Simulation summary

| Formula | System | Functional | Remark | Shift in adsorption energy vs. the clean surface (positive if weaker) [eV] |
|---|---|---|---|---|
| C6H6 adsorbed on the Mo(321) surface precovered with 16.2 × 10^14 O atoms/cm² | A = 1.11 nm² | r²SCAN+rVV10//rev-vdW-DF2 | the same calculation in rev-vdW-DF2 missed its lab check on clean surfaces; it binds differently on the clean surface | 2.12 |
| HCOOH adsorbed on Ru(10-15) with a precoverage of 5.9 C2H5 nm⁻² | A = 1.35 nm² | optB88-vdW//rev-vdW-DF2 | the same calculation in rev-vdW-DF2 missed its lab check on clean surfaces; the layer rearranges into a higher form than its reference, and a lower one may exist; an adsorbed state may be short-lived; the layer has a lower arrangement that the search missed; the search may have missed a lower arrangement of the layer | 0.81 |
| N2H4(ads) on Ir(211) with an initial acetylacetonate coverage of 1.6 per nm² | 1.82 nm² cell, acac: acetylacetonate | r²SCAN+rVV10//rev-vdW-DF2 | the same calculation in rev-vdW-DF2 missed its lab check on clean surfaces; the layer rearranges into a higher form than its reference, and a lower one may exist; the layer has a lower arrangement that the search missed; the search may have missed a lower arrangement of the layer; the clean surface's cell may differ in width | 0.04 |